{"formula": "bare Al(111)", "case": "ordered monolayer of the thiol C8H18S (R-SH → RS* + ½ H2, R = octyl), 3.63 molecules per nm², 1 per cell", "xc": "BEEF-vdW on rev-vdW-DF2 geometries", "remark": "not checked against measurements", "substrate work function before coating [eV]": 4.29}
{"formula": "bare RuO2(110) surface", "case": "ordered monolayer of C6H6O (R-OH → RO* + H*, R = phenyl, H* on a surface anion), molecular coverage 5.1 nm⁻², 2 per periodic cell", "xc": "r2SCAN+rVV10 on rev-vdW-DF2 geometries", "remark": "not checked against measurements; r2SCAN+rVV10's magnetism here may be an artefact", "substrate work function before coating [eV]": 5.61}